| compound | case | functional | remark | result |
|---|---|---|---|---|
| a-InGaZnO$_4$ (cooling rate 270 K/ps) | Ga atom (bonded to 4 O at 1.79 to 1.90 Å), sample 8, generated by quenching, no defect introduced | r2SCAN with semicore states | such values missed their lab check; a learned potential made the glass; the sign means little, as η is near 1 | ⁷¹Ga QCC (C_Q) 16.2 MHz |
| TMS-functionalized α-cristobalite SiO$_2$(101) with 2.4 O-TMS and 2.4 OH per nm² | O atom (in O4Ru; bonded to Ru, and to C of the surface) of reacted RuO4 (turned into CH3O4Ru (with CH3 from the slab, on Si)), adsorbed at an areal density of 0.61/nm² | HSE06 ΔSCF on r2SCAN+rVV10 geometries | its lab check passed, but had no case like this; one of several forms of this termination; other products may be lower; less sure, as electrons probably drifted into a level that the hole pulls down | O 1s core-electron binding energy (CEBE) from the adsorbate-free substrate's vacuum level on a scale anchored to one measured line 537.44 eV; O 1s CLS relative to the substrate component 0.21 eV |
| monoclinic HfO$_2$ | interstitial tungsten (W$_\text{i}$), charge -1, spin 1/2, about C1 symmetry, nucleus: W with 5 O at 2.11 to 2.28 Å and 2 Hf at 2.55 to 2.58 Å, part of the defect and with the most spin | DD-PBE0 on HSE06 geometries | transition-metal guests' couplings missed their lab check; the orbital term is left out, and may be large; the isotropic part lacks core polarization | axial hyperfine parameter b for ¹⁸³W (with A∥ = a + 2b) -23.1 MHz |